| formula | symmetry | method | bulk modulus K [GPa] |
|---|---|---|---|
| MoSiC2 | R3m, rhombohedral | MACE-MPA-0 (machine-learned potential) | 165 |